PBEsol run on individual Pt atom on the (100) surface of W (remark: the same calculation in r2SCAN+rVV10 missed its lab check on barriers) finished: surface migration energy by the hopping mechanism, easiest direction = 1.021 eV, hopping diffusion barrier along the second easiest direction = 1.063 eV, barrier for replacement of a surface-layer atom by the adatom (exchange process) = 1.234 eV
PBEsol run on single Al adatom on monolayer MoTe₂ (remark: the same calculation in r2SCAN+rVV10 missed its lab check on barriers; the program warned about an electronic state) finished: surface migration energy by the hopping mechanism, easiest direction = 0.247 eV